ωB97M-V/SMD//B3LYP-D4 run on Si–C scission (cluster: Si(CH3)3-CH3, model for: low-k OSG, etchant: aq. OH⁻), 1 M etchant, +3 explicit H2O, direct reaction, no adduct formed (remark: this method missed its lab check; B3LYP-D4 and ωB97M-V disagree, so the saddle may be misplaced) finished: gas-phase electronic part of the Gibbs energy barrier at 25 °C = 61.7 kJ/mol, continuum solvation part of the Gibbs energy barrier at 25 °C = 43.4 kJ/mol, zero-point part of the Gibbs energy barrier at 25 °C = 9.9 kJ/mol, thermal enthalpy part of the Gibbs energy barrier at 25 °C = -2.6 kJ/mol, entropic (-TΔS) part of the Gibbs energy barrier at 25 °C = 58.7 kJ/mol
ωB97M-V//ωB97X-D3(BJ) run on gas-phase dissociation YH(OMe)2 → Y(OMe)2 + H (remark: not checked against measurements) finished: bond dissociation energy at 0 K = 3.03 eV
r2SCAN+SOC run on AgTe3 in Im-3m, cubic, geometry optimized at the r²SCAN level (remark: without dispersion, so weakly bound layers or chains may lie too far apart; the lattice has imaginary phonons at 295 K in one or more functionals) finished: mean Fermi velocity = 10.6 ×10⁵ m/s
r2SCAN meta-GGA run on amorphous InGaZnO_x (In/Ga/Zn molar ratio 1/2/1), Ga atom (bonded to 4 O; 2.99 Å from the defect) at an O vacancy holding one H (charge +1; as H on metal; the missing O was bonded to 2 In and 1 Ga; nearest metals In at 2.0 Å, In at 2.1 Å, Ga at 3.0 Å, In at 3.3 Å and Zn at 3.3 Å) (remark: not checked against measurements; a learned potential made the glass; without the cell's charged background, about 0.2 eV higher per unit of positive charge; with the core hole its sign may differ) finished: initial-state Ga 1s binding-energy shift (relative to its element's mean in the defect-free film) = 0.48 eV, initial-state Ga 1s binding-energy shift (relative to the same atom without the defect) = 0.43 eV
r2SCAN meta-GGA run on Y/Nb co-doped tetragonal ZrO2 (P42/nmc) with 3.12% Y and 3.12% Nb on the cation sites, fully relaxed Zr30YNbO64 supercell, one special quasi-random structure (remark: not checked against measurements) finished: mean optical permittivity = 5.08
r2SCAN on r2SCAN+rVV10 geometries run on gaseous trifluoroacetic acid (CF3COOH), C atom (bonded to 3 F and C), free gas-phase molecule finished: Bader charge of C (ground state) = 1.92 e, Bader charge of C (with the core hole, counting its charge) = 0.94 e
PBEsol + defect scattering theory run on TiSi2 (titanium disilicide) in Fddd, orthorhombic, W_Si, a shortest, b intermediate, c longest (remark: not checked against measurements) finished: residual resistivity in the dilute limit (averaged over directions) = 28.1 μΩ cm per at.%
PBEsol on r2SCAN geometries run on Pt(111)/a-HfO2/Pt(111), model's 11 Pt atoms bonded to nine Pt and one Hf in the electrode in a stack (remark: atoms' shifts narrowly missed their lab check; one small model of the interface; the stack has a lower, rebuilt form) finished: mean initial-state Pt 4f binding-energy shift (relative to the mean line inside the electrode) = -0.33 eV, lowest initial-state Pt 4f binding-energy shift (relative to the mean line inside the electrode) = -0.50 eV, highest initial-state Pt 4f binding-energy shift (relative to the mean line inside the electrode) = -0.19 eV
RPBE on r2SCAN geometries run on Ir (iridium) in Fm-3m, cubic, B interstitial at the (111) intrinsic stacking fault (remark: not checked against measurements) finished: segregation energy (on the lowest site in the fault, negative if bound) = 0.242 eV, segregation energy (on the lowest site near the fault, negative if bound) = 0.023 eV
HSE06-D3(BJ) on r2SCAN+rVV10 geometries run on one hydrogen atom on suspended monolayer 1H-WS2 with a single top-side sulfur vacancy, where it lands from above finished: net spin moment = 1 μB, calculated gap between the filled and empty levels at Γ (in a periodic sheet of 80 atoms) = 1.10 eV
rev-vdW-DF2//r2SCAN+rVV10 run on RuAl(110) + 12.0 I/nm² (adsorbed on the bare surface), removal of one surface atom as RuI4(g), in-plane supercell area: 1.00 nm2 (remark: not checked against measurements; a rebuilt layer, which a real surface needn't reach; an upper bound; r2SCAN+rVV10's magnetism here may be an artefact) finished: removal energy (at the easiest site found, with any ligands taken from the surface) = 2.82 eV
HSE06 on r2SCAN+rVV10 geometries run on non-polar orthorhombic (Pbcn) HfO2 with Zr on 50% of the cation sites, with the dopants filling adjacent cation planes in turn, normal to the polar phase's a axis, unstrained Hf16Zr16O64 supercell (remark: not checked against measurements) finished: energy relative to the polar Pca21 phase = 19.2 meV per formula unit
HISS run on β-silicon nitride in P6_3/m, hexagonal, Rh_i, net spin moment: 1 μB for charge +2, 2 μB for charge +1 (remark: a lower electronic state was found; such values missed their lab check) finished: vertical emission energy if radiative (electron capture at charge +2) = 4.71 eV, vertical photoionization energy (hole release from charge +2) = 1.91 eV
RPA@PBEsol on r2SCAN+rVV10 geometries run on antiparallel bilayer of WSe2 midway between AbA BaB and AbA CbC stacking, site letters run upward through the stack, cations lowercase and anions uppercase (remark: not checked against measurements; sensitive to the layer spacing, which this method didn't relax) finished: energy relative to AbA BaB stacking = 23.93 meV per unit cell
scalar-relativistic r2SCAN run on carbon–lanthanum neutral-atom pair in isolation, lowest state identified, spin-unrestricted SCF finished: expectation value of S² (0.45 Å apart) = 0.77, expectation value of S² (0.5 Å apart) = 0.77, expectation value of S² (0.6 Å apart) = 0.76, expectation value of S² (0.7 Å apart) = 0.75, expectation value of S² (0.8 Å apart) = 0.75, expectation value of S² (0.9 Å apart) = 0.75
ωB97M-V//ωB97X-D3(BJ) run on gaseous GaOBr, name: bromooxogallium finished: change in the cation's energy on relaxing from the neutral's geometry = -0.24 eV, change in the anion's energy on relaxing from the neutral's geometry = -1.02 eV
rev-vdW-DF2 run on Al(CH3)ClF* → AlClF* + CH3* on Al/Ir-terminated IrAl(110) (remark: this method missed its lab check; an earlier saddle may be higher) finished: activation barrier from the adsorbed reactant = 0.34 eV, energy of the transition state relative to the gas-phase reactant = -1.72 eV
PBE0-D3(BJ)//ωB97X-D3(BJ) run on gaseous RhF4, name: rhodium tetrafluoride (remark: not checked against measurements; a ground state's spin is unsure) finished: adiabatic ionization energy = 12.42 eV
HSE06 (partly with r2SCAN force constants) + T-matrix and Boltzmann transport run on argutite (germanium dioxide), S_O, defect conc. 1E20/cm³, charge 0 (remark: the same calculation in r2SCAN missed its lab check) finished: mean phonon-defect scattering rate (1.5 THz) = 0.67 ns⁻¹, mean phonon-defect scattering rate (2 THz) = 2.7 ns⁻¹, mean phonon-defect scattering rate (3 THz) = 77 ns⁻¹, mean phonon-defect scattering rate (4 THz) = 32 ns⁻¹, mean phonon-defect scattering rate (6 THz) = 74 ns⁻¹, mean phonon-defect scattering rate (8 THz) = 54 ns⁻¹
r2SCAN on r2SCAN+rVV10 geometries run on hydroxylated monoclinic ZrO2(-111), with 4.5 bridging OH per nm², C atom (in C5H7O2; bonded to H and 2 C) of reacted acetylacetone (enol) (split into C5H7O2 (on Zr) and H (on O)), coverage 0.75 per nm² (remark: other products may be lower) finished: Bader charge of C (ground state) = -0.01 e, Bader charge of C (with the core hole, counting its charge) = -1.24 e, adsorbate's gain of Bader electrons with the core hole (which overstates the charge transfer) = 0.17
rev-vdW-DF2//r2SCAN+rVV10 run on bare Mo(110), acetone adsorbed, 1.12 nm² cell (remark: this method missed its lab check on desorption; the adsorbed molecule has a nearly broken bond) finished: molecular adsorption energy (negative if bound) = -1.91 eV
HSE06 ΔSCF on r2SCAN geometries run on silicon-I, S_Si-Cl_i pair, charge +1, atom: Si with 3 Si at 2.33 to 2.38 Å, 1 S at 2.34 Å and 1 Cl at 3.00 Å, 2.3 Å from the defect (remark: such values missed their lab check; one k-point can split like atoms by about 0.3 eV; the frozen core may make Si's shifts 10 to 20% too large) finished: core-level Si 2p binding-energy shift (relative to the perfect crystal) = 1.10 eV
transition-state theory on r2SCAN+rVV10 run on Ge(111) surface with each topmost Ge atom bonded to one Cl atom, etch step (*Ge)3GeCl + HF(g) → (*Ge)2GeClF + *GeH (HF breaking the Ge-Ge back bond), lateral cell size: 1.25 nm² (remark: this method missed its lab check on barriers) finished: log10 of the rate of crossing the barrier in s⁻¹ (from the gas at 1 Torr, per free site, 25 °C) = -32.4, log10 of the rate of crossing the barrier in s⁻¹ (from the gas at 1 Torr, per free site, 250 °C) = -17.4, log10 of the rate of crossing the barrier in s⁻¹ (from the gas at 1 Torr, per free site, 600 °C) = -9.4, log10 of the rate constant of crossing the barrier in s⁻¹ (from the adsorbed state, 25 °C) = -26.4, log10 of the rate constant of crossing the barrier in s⁻¹ (from the adsorbed state, 250 °C) = -10.5
DFT (PBEsol) run on Y5S7 in C2/m, r2SCAN structure, axes b < c < a finished: product ρλ of resistivity and mean free path (constant mean free path, from the conductivity's mean over directions) = 63.7 ×10⁻¹⁶ Ω m²